| crystal | symmetry | method | remark | result |
|---|---|---|---|---|
| Ba2PbWO6 | C2/m, No. 12 | r2SCAN | - | shear modulus (Hill average) 29.83 GPa; Young's modulus (Hill average) 82.16 GPa; Poisson's ratio (Hill average) 0.377; longitudinal speed of sound in a polycrystal 4.397 km/s; transverse speed of sound in a polycrystal 1.954 km/s |
| LiTlO | Pmmn, No. 59 | vdW-DF-C09 | doubtful: it includes the strain energy of another functional's geometry | energy of formation -1.32 eV/atom |
| PtCuAl6 | P-6m2, No. 187 | r2SCAN | - | energy of formation -0.24 eV/atom |
| PbCd3S4 | Cm, No. 8 | r2SCAN | - | mean electron mass 0.53 m_e |